Hf4ZrSe10 [P-3m1], -0.8% biaxial strain in the (0001) plane | r2SCAN+D3(BJ) | ε_zz (z normal to the (0001) plane) 0.353 %
TaSiC2 [#156], -1% isotropic strain within the (0001) plane | GGA-PBEsol | ε_zz (z normal to the (0001) plane) 0.644 %
CrMo2WN4 [#156], -0.5% isotropic strain within the (0001) plane | GGA-PBE (remark: doubtful) | ε_zz (z normal to the (0001) plane) 0.271 %
ZnHgCdS3 [#156], -1% isotropic strain within the (0001) plane | GGA-PBE | ε_zz (z normal to the (0001) plane) 0.752 %
LaYAl2S6 [R32], -2.4% biaxial strain in the (0001) plane | GGA-PBEsol | ε_zz (z normal to the (0001) plane) 2.370 %
In2CuGeO6 [#187], -1.2% isotropic strain within the (0001) plane | r²SCAN | ε_zz (z normal to the (0001) plane) 1.458 %
2H-silver gallium oxide, -3.6% isotropic strain within the (0001) plane | GGA-PBE | ε_zz (z normal to the (0001) plane) 1.290 %
Al2Nb3TiC2 [#164], -1% isotropic strain within the (0001) plane | GGA-PBE | ε_zz (z normal to the (0001) plane) 0.707 %
ordered CuIn0.5Al0.5O2 [#164], +1.6% isotropic strain within the (0001) plane | GGA-PBEsol | ε_zz (z normal to the (0001) plane) -0.790 %
LaNdO3 [P3m1], -1.6% biaxial strain in the (0001) plane | DFT-LDA | ε_zz (z normal to the (0001) plane) 2.001 %
Si2CGe [#160], -0.5% isotropic strain within the (0001) plane | GGA-PBE | ε_zz (z normal to the (0001) plane) 0.307 %
BiLi2SbO6 [#146], -1.6% isotropic strain within the (0001) plane | GGA-PBEsol | ε_zz (z normal to the (0001) plane) 0.632 %
LiNbO3-type lithium tantalate, -1% isotropic strain within the (0001) plane | GGA-PBE | ε_zz (z normal to the (0001) plane) 0.613 %
hexagonal perovskite cesium magnesium chloride, +1% isotropic strain within the (0001) plane | GGA-PBE | ε_zz (z normal to the (0001) plane) -0.140 %
ordered Cd0.5Zn0.5Te [#156], -3% isotropic strain within the (0001) plane | GGA-PBEsol | ε_zz (z normal to the (0001) plane) 2.040 %
ordered Ta0.5Nb0.5Al5 [#149], +0.75% isotropic strain within the (0001) plane | GGA-PBE | ε_zz (z normal to the (0001) plane) -0.634 %
ordered YSc0.5In0.5N2 [#160], -1.5% isotropic strain within the (0001) plane | GGA-PBEsol | ε_zz (z normal to the (0001) plane) 0.846 %
Pb3Se2Te [#164], -1.5% isotropic strain within the (0001) plane | GGA-PBEsol | ε_zz (z normal to the (0001) plane) 1.637 %
ZnCuSe2 [#160], +1% isotropic strain within the (0001) plane | r²SCAN | ε_zz (z normal to the (0001) plane) -0.858 %
ordered W0.5Mo0.5S1.75Te0.25 [#156], +2.25% isotropic strain within the (0001) plane | PBE+D3(BJ) | ε_zz (z normal to the (0001) plane) -0.733 %
ordered SnPtS3.5Se0.5 [#156], -1.5% isotropic strain within the (0001) plane | PBE+D3(BJ) | ε_zz (z normal to the (0001) plane) 2.135 %
TiSi2NbC4 [P3m1], -1.6% biaxial strain in the (0001) plane | GGA-PBEsol | ε_zz (z normal to the (0001) plane) 0.905 %
HfMoCN [P3m1], -3.6% biaxial strain in the (0001) plane | r²SCAN | ε_zz (z normal to the (0001) plane) 3.376 %
Fe4Co [R-3m], -2.4% biaxial strain in the (0001) plane | GGA-PBEsol (remark: doubtful) | ε_zz (z normal to the (0001) plane) 1.070 %
magnesium silicon nitride (MgSiN2) [#160], +3% isotropic strain within the (0001) plane | GGA-PBE | ε_zz (z normal to the (0001) plane) -0.984 %
2H-cuprous aluminate [#194], +2% isotropic strain within the (0001) plane | GGA-PBEsol (remark: doubtful) | ε_zz (z normal to the (0001) plane) -0.670 %
GeSi4 [R3m], +1.5% biaxial strain in the (0001) plane | GGA-PBEsol | ε_zz (z normal to the (0001) plane) -0.619 %
Nb2Cr2C3Si [#156], -0.5% isotropic strain within the (0001) plane | DFT-LDA | ε_zz (z normal to the (0001) plane) 0.509 %
Ru9Rh [P-6m2], +1.2% biaxial strain in the (0001) plane | r²SCAN | ε_zz (z normal to the (0001) plane) -0.683 %
In5AlN6 [R3], -2.4% biaxial strain in the (0001) plane | GGA-PBE | ε_zz (z normal to the (0001) plane) 1.646 %
Ag2TaNbO6 [R3], +3% biaxial strain in the (0001) plane | GGA-PBEsol | ε_zz (z normal to the (0001) plane) -3.168 %
MoZrHf2N4 [#156], -2% isotropic strain within the (0001) plane | GGA-PBEsol | ε_zz (z normal to the (0001) plane) 1.307 %